Relaxed structures from a DFT study of interstitial H near the interface of orthorhombic HfO2(100) on amorphous SiO2

They can include metastable forms and reference structures, such as a clean host or a free molecule. Learned potentials proposed many of the starting structures, and made any amorphous part.

A periodic cell (HHf100O348Si74, net moment 1 μB), relaxed in HSE06:
523
Lattice="11.312 11.2991 0 -11.2096 11.2991 0 0 0 25.829" pbc="T T T"
O 2.818 5.913 0.029
O -1.606 19.301 0.028
O -0.043 21.502 0.036
O -0.332 10.383 0.093
O -6.299 7.66 0.218
O 4.563 7.801 0.171
O -4.496 12.411 0.152
O 6.756 12.369 0.161
O 2.926 17.34 0.157
O 0.357 6.724 0.294
O 7.059 8.779 0.301
O -3.993 8.871 0.264
O 9.311 13.201 0.286
O -1.938 13.27 0.302
O 0.376 18.095 0.313
O -8.819 10.916 0.39
O 4.914 15.464 0.431
O 2.443 11.023 0.504
O -6.331 15.528 0.451
Hf -8.815 13.108 0.95
Hf 2.43 13.151 0.914
Hf -2.145 15.437 0.945
Hf 1.132 16.28 0.946
Hf -2.2 4.104 0.955
Hf 1.072 4.921 0.977
Hf 0.049 8.625 1.044
Hf -7.7 9.303 1.077
Hf 4.543 5.984 1.233
Hf 0.028 19.874 1.214
Hf -4.442 10.72 1.258
Hf 6.804 10.69 1.273
Hf 4.677 17.199 1.287
Hf -3.029 7.39 1.375
Hf 3.553 9.522 1.367
Hf 10.471 11.906 1.419
Hf -0.758 11.962 1.41
Hf -5.344 14.134 1.35
Hf 5.904 14.097 1.359
Hf -3.05 18.691 1.407
O 8.75 10.688 1.717
O -2.52 10.765 1.796
O -6.988 12.931 1.783
O 4.265 12.899 1.823
O -0.354 15.033 1.847
O -0.412 3.674 1.854
O -4.693 6.201 1.87
O 1.899 8.424 1.89
O -4.735 17.548 1.857
O 1.905 19.753 1.891
O 0.93 1.091 2.441
O 2.001 3.388 2.444
O -5.929 10.071 2.398
O -3.553 14.65 2.405
O 7.709 14.628 2.421
O 2.052 14.729 2.433
O -1.326 7.918 2.484
O 5.311 10.091 2.454
O 1.001 12.426 2.492
O -2.4 5.597 2.565
O 3.191 5.578 2.598
O -7.104 7.898 2.633
O -0.232 10.201 2.647
O -2.404 16.923 2.574
O -1.348 19.215 2.567
O 4.164 7.898 2.716
O -4.75 12.34 2.719
O 6.527 12.317 2.727
O 3.268 16.892 2.656
O -0.228 21.5 2.677
O 0.727 6.096 2.943
O 0.76 17.455 2.937
O -3.755 8.625 2.979
O 7.464 8.673 2.995
O -8.236 10.707 3.015
O 5.338 15.305 3.037
O -1.506 1.61 3.105
O 3.034 10.678 3.083
O -1.44 12.966 3.137
O -5.919 15.272 3.07
Hf 0.252 2.839 3.617
Hf -4.23 5.111 3.631
Hf 2.394 7.298 3.622
Hf -6.606 11.829 3.597
Hf 0.307 14.162 3.611
Hf -4.206 16.4 3.635
Hf 2.469 18.615 3.601
Hf -2.001 9.674 3.654
Hf 9.234 9.669 3.72
Hf 4.685 11.872 3.661
Hf -5.61 8.568 3.946
Hf 3.419 4.06 3.99
Hf -0.997 6.302 3.983
Hf 5.645 8.558 4.013
Hf -9.994 10.841 3.969
Hf 1.22 10.872 3.999
Hf -3.282 13.113 4.005
Hf 7.98 13.123 4.017
Hf 3.457 15.379 4.005
Hf -0.959 17.592 4.015
O -0.965 4.233 4.513
O -5.459 6.51 4.471
O 5.812 6.511 4.502
O 1.262 8.768 4.502
O -3.179 11.06 4.525
O 8.061 11.071 4.536
O -7.725 13.276 4.459
O 3.529 13.289 4.479
O -0.914 15.548 4.522
O 1.301 20.063 4.502
O 0.51 1.285 5.008
O -1.717 8.089 5.016
O -6.208 10.326 5.004
O 5.044 10.331 5.041
O 0.55 12.613 5.043
O -3.933 14.871 5.042
O 2.753 5.8 5.086
O 7.323 14.869 5.051
O 2.783 17.122 5.106
O -1.685 19.388 5.054
O 1.666 3.542 5.207
O -2.823 5.822 5.186
O -7.33 8.064 5.228
O -0.574 10.357 5.234
O 1.718 14.854 5.217
O -2.782 17.119 5.204
O -0.539 21.644 5.248
O 3.934 8.054 5.282
O -5.055 12.602 5.301
O 6.182 12.609 5.292
O 0.186 6.525 5.699
O -4.341 8.798 5.671
O 6.93 8.809 5.703
O -8.801 11.054 5.707
O 2.449 11.066 5.728
O -6.561 15.553 5.719
O 4.699 15.565 5.716
O 0.215 17.825 5.721
O -2.097 13.333 5.766
O 9.179 13.332 5.75
Hf 0.07 8.607 6.242
Hf -2.196 4.088 6.27
Hf 4.552 6.317 6.277
Hf -4.43 10.859 6.251
Hf 6.82 10.868 6.282
Hf -8.914 13.1 6.257
Hf 2.336 13.11 6.278
Hf -2.147 15.381 6.278
Hf 4.601 17.634 6.257
Hf 0.124 19.906 6.255
Hf 1.35 5.118 6.634
Hf -3.176 7.407 6.566
Hf -7.62 9.647 6.591
Hf 3.624 9.651 6.614
Hf -0.898 11.942 6.604
Hf 10.369 11.932 6.596
Hf -5.377 14.174 6.643
Hf 1.399 16.426 6.648
Hf -3.123 18.7 6.595
Hf 5.873 14.189 6.654
O -4.866 6.214 7.097
O 1.902 8.532 7.132
O -4.814 17.518 7.118
O 1.962 19.833 7.128
O -0.368 3.969 7.155
O -2.622 10.793 7.16
O 8.635 10.798 7.17
O -7.099 13.044 7.177
O 4.159 13.049 7.189
O -0.319 15.266 7.168
O 0.823 1.141 7.564
O -1.402 7.936 7.612
O -5.866 10.21 7.625
O 5.389 10.21 7.649
O 0.874 12.442 7.595
O -1.347 19.237 7.634
O 3.129 5.65 7.667
O -3.608 14.737 7.701
O 7.652 14.736 7.698
O 3.189 16.951 7.674
O -2.52 5.673 7.804
O -7 7.952 7.831
O -0.269 10.181 7.795
O -2.464 16.971 7.822
O -0.217 21.478 7.795
O 1.982 3.382 7.901
O 4.252 7.952 7.858
O -4.711 12.462 7.938
O 6.547 12.46 7.935
O 2.028 14.687 7.917
O 0.759 6.243 8.328
O -3.762 8.529 8.318
O 7.5 8.535 8.337
O 0.814 17.546 8.339
O -1.524 1.745 8.412
O -8.19 10.784 8.354
O 3.064 10.789 8.372
O -1.472 13.045 8.418
O -5.975 15.251 8.408
O 5.283 15.25 8.413
Hf 0.182 2.874 8.915
Hf -4.345 5.207 8.882
Hf 2.488 7.402 8.857
Hf -2.074 9.701 8.853
Hf 9.193 9.701 8.859
Hf -6.484 11.939 8.922
Hf 4.77 11.943 8.938
Hf 0.231 14.173 8.93
Hf -4.289 16.497 8.893
Hf 2.549 18.704 8.857
Hf -10.038 10.776 9.123
Hf 1.211 10.788 9.134
Hf -1.096 6.397 9.156
Hf -1.039 17.699 9.174
Hf 3.412 4.018 9.323
Hf -5.582 8.673 9.266
Hf 5.676 8.672 9.28
Hf -3.313 13.216 9.324
Hf 7.949 13.222 9.323
Hf 3.459 15.327 9.336
O 1.206 8.737 9.643
O 1.252 20.026 9.643
O -5.595 6.579 9.668
O 5.679 6.579 9.679
O -0.994 4.331 9.801
O -0.925 15.633 9.826
O -3.026 11.215 9.934
O 8.247 11.222 9.952
O -7.686 13.252 9.966
O 3.567 13.256 9.98
O 0.65 1.22 10.059
O 0.672 12.521 10.099
O 2.723 5.812 10.228
O -1.699 8.136 10.207
O -6.11 10.437 10.216
O 5.133 10.435 10.234
O 2.765 17.117 10.238
O -1.65 19.439 10.22
O -0.599 10.341 10.333
O -0.542 21.643 10.328
O -2.888 5.955 10.366
O -3.932 14.999 10.384
O 7.317 15.004 10.376
O -2.829 17.248 10.375
O -7.395 8.176 10.509
O 3.869 8.165 10.517
O 1.596 3.53 10.586
O -5.05 12.752 10.586
O 6.206 12.75 10.583
O 1.648 14.829 10.613
O -4.287 8.92 10.937
O -0.001 6.542 10.988
O 6.965 8.922 10.955
O -6.573 15.587 11.025
O 4.68 15.599 11.034
O 0.052 17.841 11.009
O -2.164 2.203 11.127
O -9.013 10.806 11.088
O 2.252 10.816 11.101
O -2.1 13.496 11.13
Hf 4.445 6.376 11.415
Hf 0.121 8.632 11.411
Hf 4.485 17.691 11.416
Hf 0.172 19.939 11.418
Hf -2.263 4.263 11.461
Hf -9.044 12.839 11.472
Hf 2.21 12.849 11.496
Hf -2.2 15.552 11.474
Hf -4.548 10.924 11.631
Hf 6.696 10.927 11.643
Hf 9.968 11.701 11.641
Hf -1.257 11.709 11.655
Hf 1.228 5.251 11.813
Hf -3.06 7.537 11.816
Hf 1.271 16.547 11.845
Hf -3.011 18.83 11.82
O -4.906 6.353 12.129
Hf -5.319 14.333 12.068
Hf 5.929 14.34 12.071
O -4.848 17.622 12.139
O 1.813 8.201 12.267
Hf -7.933 9.481 12.299
Hf 3.338 9.461 12.27
O 1.861 19.52 12.286
O 0.275 1.468 12.544
O -0.448 3.978 12.463
O -0.404 15.265 12.528
O -2.821 11.043 12.555
O 8.419 11.048 12.573
O 0.336 12.774 12.601
O 3.009 5.766 12.795
O 3.048 17.099 12.807
O -1.394 8.157 12.859
O -0.294 10.282 12.907
O -7.749 12.261 12.916
O 3.502 12.302 12.945
O -1.345 19.453 12.861
O -0.27 21.588 12.901
O -2.51 5.783 12.956
O -6.085 10.341 13.041
O 5.157 10.354 13.047
O -2.45 17.08 12.952
O -6.665 7.721 13.14
O 4.606 7.701 13.138
O -5.132 12.551 13.084
O 6.114 12.56 13.088
O 1.885 3.243 13.22
O -3.755 15.078 13.187
O 7.49 15.09 13.178
O 1.94 14.572 13.261
Si 0.269 2.852 13.35
Si 0.333 14.152 13.422
Si -5.182 7.212 13.543
O -3.988 8.245 13.523
O 7.27 8.226 13.53
O -6.688 14.678 13.539
Si 6.084 7.186 13.551
O 4.583 14.713 13.556
O 0.803 5.812 13.738
Si -6.425 11.794 13.736
Si 4.822 11.807 13.75
O 0.851 17.132 13.766
Si -0.933 9.248 13.993
Si -0.909 20.557 13.992
Si -3.483 5.134 14.104
O 2.73 9.822 14.147
Si -3.407 16.423 14.107
O -8.544 9.846 14.177
Si 3.151 3.463 14.341
Si 2.281 6.074 14.281
Si 2.329 17.416 14.302
Si 3.218 14.807 14.366
O -4.814 5.987 14.58
O -4.741 17.266 14.593
O -0.316 2.639 14.787
O 0.336 8.679 14.796
O 0.361 20.016 14.812
O -0.191 13.918 14.884
O 2.877 4.833 15.138
O 2.564 7.385 15.147
Si 1.911 8.87 15.138
O -2.044 9.597 15.116
O 9.163 9.585 15.095
O 2.954 16.186 15.153
O 2.584 18.728 15.182
Si 1.93 20.215 15.175
O -6.449 11.948 15.364
O 4.807 11.968 15.377
O -8.371 13.594 15.42
O -2.505 16.249 15.43
O -2.62 4.951 15.451
O 2.921 13.658 15.469
O -10.861 11.556 15.915
O 0.461 11.554 16.045
Si -0.242 1.735 16.119
Si -0.179 13.014 16.222
Si -7.129 13.093 16.319
Si 4.164 13.124 16.347
O -1.792 7.32 16.385
O -1.715 18.629 16.382
O -6.199 14.429 16.471
O 5.138 14.426 16.52
Si -2.042 8.911 16.598
O -1.734 12.809 16.612
O 9.534 12.855 16.57
Si -2.044 20.209 16.581
Si -1.885 5.739 16.67
O 1.855 9.447 16.665
Si -1.809 17.046 16.665
O 1.832 20.817 16.7
O -0.477 4.994 16.949
O -0.424 16.286 17.032
Si 0.578 21.751 17.119
O 0.59 2.616 17.183
Si 0.633 10.373 17.165
O -3.759 14.353 17.227
O 0.585 13.888 17.345
O 7.565 14.356 17.348
O -3.459 9.139 17.402
O 7.74 9.095 17.387
O -0.779 9.574 17.389
O -0.821 20.942 17.369
Si -5.212 14.873 17.667
Si 6.098 14.857 17.746
O -7.543 12.672 17.835
Si -2.579 13.453 17.824
O 3.726 12.697 17.854
Si 8.777 13.454 17.856
Si -0.148 3.797 17.999
O -5.154 16.451 18.046
O -2.615 16.869 18.032
O -2.619 5.543 18.081
Si -0.188 15.088 18.113
O 6.154 16.433 18.14
O -10.484 11.34 18.458
O 1.032 11.091 18.557
O -1.464 3.084 18.655
O 8.193 12.223 18.699
O -3.247 12.278 18.693
O -1.56 14.398 18.663
Si -4.178 8.888 18.86
Si 7.044 8.874 18.862
Si -3.915 17.078 18.917
Si -3.91 5.787 18.983
O 5.613 14.022 19.038
O -5.68 14.07 18.986
O 0.819 4.336 19.143
O -5.793 9.019 19.141
O 5.438 9.045 19.186
O 7.25 7.337 19.262
O -3.931 7.359 19.259
Si -6.965 13.149 19.293
Si 4.292 13.144 19.324
O 0.673 15.587 19.355
O 1.3 6.921 19.665
O 1.306 18.147 19.653
O -3.481 9.924 19.886
O 7.788 9.89 19.871
O -1.199 11.222 19.87
Si -2.774 11.368 19.936
O 0.663 20.633 19.95
Si 0.381 22.203 19.949
Si 0.347 10.898 20.005
Si 8.486 11.333 20.004
O -6.496 11.848 20.1
O 4.717 11.825 20.125
O 10.047 11.158 20.221
Si 1.188 5.412 20.25
O -7.911 13.968 20.339
O -3.764 16.279 20.301
O -3.773 5.059 20.412
O -8.161 8.639 20.372
O 0.519 9.351 20.386
O 3.357 13.972 20.373
Si 1.184 16.701 20.369
O 3.073 8.719 20.456
Si 1.604 19.485 20.512
Si -6.561 8.746 20.565
Si 4.683 8.785 20.617
Si 1.564 8.179 20.657
O 2.61 5.076 20.919
O 2.655 16.382 20.914
O -10.147 11.7 21.095
O 0.959 11.871 21.12
O -6.13 15.668 21.231
O 5.13 15.703 21.155
O -6.029 7.421 21.328
O -3.118 12.137 21.29
O 7.94 12.14 21.262
Si 3.568 3.885 21.408
O 0.078 5.427 21.444
O 5.172 7.426 21.35
Si 3.631 15.22 21.406
Si -4.59 15.884 21.621
O -6.209 9.897 21.65
O 5.055 9.922 21.713
Si -6.506 11.469 21.677
Si 4.681 11.484 21.71
Si 6.63 15.924 21.67
O 0.216 16.818 21.665
O 1.082 19.248 22.032
O 1.19 7.686 22.17
O -3.955 14.526 22.185
O 7.241 14.549 22.231
O 3.241 11.712 22.338
O -7.913 11.746 22.361
Si -3.923 12.938 22.398
Si 7.228 12.959 22.416
Si -9.492 11.927 22.537
Si 1.68 12.041 22.545
O -5.411 12.329 22.49
O 5.723 12.392 22.545
Si 0.432 6.341 22.731
O -4.552 17.088 22.715
O -4.756 5.76 22.826
Si 5.505 6.918 22.846
Si 0.489 17.942 22.806
Si -5.778 7.02 22.878
O 3.376 3.576 22.989
O 3.48 15.002 23.01
O 1.373 2.091 23.138
O 1.468 13.533 23.121
O 1.582 5.641 23.637
O 4.205 6.26 23.552
O -0.865 6.609 23.632
O -9.999 10.847 23.645
O 1.134 10.992 23.635
O 4.148 18.005 23.63
O -5.067 8.219 23.73
O -0.864 18.099 23.669
O 5.988 8.16 23.788
O -3.108 12.723 23.779
O 8.091 12.698 23.765
O 1.666 17.563 23.827
Si 2.495 2.797 24.113
Si 2.596 14.195 24.112
Si 2.797 6.488 24.338
H 1.628 8.707 24.384
Si 2.884 18.276 24.637
O -7.899 13 24.948
O 3.407 13.097 24.948
O 2.732 19.8 25.142
Si -1.094 6.38 25.241
Si -5.367 8.694 25.227
O 1.567 9.141 25.244
Si -10.114 11.043 25.228
Si 5.677 8.714 25.259
Si 1.131 10.892 25.257
Si 7.937 13.217 25.259
Si -3.305 13.255 25.261
Si -1.087 17.761 25.254
O 1.865 3.509 25.497
O -0.63 4.735 25.523
O 1.919 14.91 25.462
O -0.589 16.117 25.507
O -6.046 10.112 25.611
O 7.449 14.713 25.62
O -3.81 14.751 25.602
O 0.572 1.205 25.742
O 5.115 10.176 25.673
O -2.647 5.873 25.799
O -1.581 7.948 25.76
O 0.686 12.486 25.763
O -2.629 17.208 25.802
